crystal	symmetry	theory	result
SrZn2O3	Immm	r2SCAN meta-GGA	stiffness matrix element C44 86.3 GPa; stiffness matrix element C55 42.0 GPa; stiffness matrix element C66 65.0 GPa
Ga2SeS2	Cc	r2SCAN meta-GGA	stiffness matrix element C46 -2.1 GPa
YFe2B2	P-1	r2SCAN meta-GGA	stiffness matrix element C11 249 GPa; stiffness matrix element C12 66.6 GPa; stiffness matrix element C13 75.0 GPa; stiffness matrix element C22 261 GPa; stiffness matrix element C23 77.6 GPa; stiffness matrix element C33 172 GPa
C8H6Br4	P-1	r2SCAN+rVV10	stiffness matrix element C24 -3.3 GPa; stiffness matrix element C25 0.6 GPa; stiffness matrix element C26 -0.6 GPa; stiffness matrix element C34 3.0 GPa; stiffness matrix element C35 0.3 GPa; stiffness matrix element C36 0.5 GPa
ZnAl2SeS3	P1	r2SCAN meta-GGA	stiffness matrix element C45 -0.4 GPa; stiffness matrix element C46 0.0 GPa; stiffness matrix element C56 0.5 GPa
ScMnRu	Imma	r2SCAN meta-GGA	stiffness matrix element C44 67.9 GPa; stiffness matrix element C55 70.8 GPa; stiffness matrix element C66 42.4 GPa
CuCrV4O12	C2	r2SCAN+U	stiffness matrix element C44 29.0 GPa; stiffness matrix element C55 34.7 GPa; stiffness matrix element C66 46.0 GPa; stiffness matrix element C15 -1.1 GPa; stiffness matrix element C25 -5.4 GPa; stiffness matrix element C35 -2.5 GPa
Ag2OF2	C2/m	r2SCAN meta-GGA	stiffness matrix element C46 -0.9 GPa
Rh7Sn3	C2/m	r2SCAN meta-GGA	stiffness matrix element C44 110 GPa; stiffness matrix element C55 73.9 GPa; stiffness matrix element C66 108 GPa; stiffness matrix element C15 20.0 GPa; stiffness matrix element C25 16.4 GPa; stiffness matrix element C35 -21.6 GPa
Ca2MgPd2	Immm	r2SCAN meta-GGA	stiffness matrix element C11 97.2 GPa; stiffness matrix element C12 51.2 GPa; stiffness matrix element C13 42.5 GPa; stiffness matrix element C22 107 GPa; stiffness matrix element C23 29.8 GPa; stiffness matrix element C33 83.5 GPa
Ba2BiVO6	Cmc2_1	r2SCAN meta-GGA	stiffness matrix element C44 19.7 GPa; stiffness matrix element C55 18.0 GPa; stiffness matrix element C66 6.3 GPa
Ca4MgAg	P4/mmm	r2SCAN meta-GGA	stiffness matrix element C11 45.2 GPa; stiffness matrix element C12 11.3 GPa; stiffness matrix element C13 19.3 GPa; stiffness matrix element C33 33.5 GPa; stiffness matrix element C44 16.1 GPa; stiffness matrix element C66 9.4 GPa
ZrTi4Ir	C2/m	r2SCAN meta-GGA	stiffness matrix element C44 65.9 GPa; stiffness matrix element C55 68.6 GPa; stiffness matrix element C66 70.9 GPa; stiffness matrix element C15 8.5 GPa; stiffness matrix element C25 -9.2 GPa; stiffness matrix element C35 -18.2 GPa
orthorhombic Cu2ZnSiS4	-	r2SCAN meta-GGA	stiffness matrix element C11 138 GPa; stiffness matrix element C12 64.8 GPa; stiffness matrix element C13 50.1 GPa; stiffness matrix element C22 135 GPa; stiffness matrix element C23 51.0 GPa; stiffness matrix element C33 177 GPa
In3Te2	R-3m	r2SCAN+rVV10	stiffness matrix element C11 62.2 GPa; stiffness matrix element C12 24.6 GPa; stiffness matrix element C13 25.9 GPa; stiffness matrix element C33 57.4 GPa; stiffness matrix element C44 30.7 GPa; stiffness matrix element C14 -11.0 GPa
Ca7Mg3	C2/m	r2SCAN meta-GGA	stiffness matrix element C11 38.2 GPa; stiffness matrix element C12 18.3 GPa; stiffness matrix element C13 10.4 GPa; stiffness matrix element C22 33.8 GPa; stiffness matrix element C23 11.9 GPa; stiffness matrix element C33 37.4 GPa